First-principles data

With hybrid DFT (HSE06), we obtain for Ir_Al in Al₇BN₈ (Cm, #8) (ordered alloy, Wyckoff position 4b, coordinated by 4 N at an average distance of 1.90 Å) a shortest Ir–N separation, defect charge 0 of 2.05 Å, a displacement of Ir from the lattice site in charge state 0 of 0.28 Å, a shortest Ir–N separation, defect charge -1 of 2.06 Å, a displacement of Ir from the lattice site in charge state -1 of 0.39 Å, a shortest Ir–N separation, defect charge -2 of 2.10 Å and a displacement of Ir from the lattice site in charge state -2 of 0.51 Å.